DFT results

clean GaAs(110) surface, adsorbed product of the step TiCl4 → TiCl3* + Cl*, surface coverage 0.74 nm⁻² by r2SCAN on r2SCAN+rVV10 geometries (remark: the product may have lower forms) => vacuum level (VL) shift due to the adsorbate, referenced to the adsorbate-free surface 0.17 eV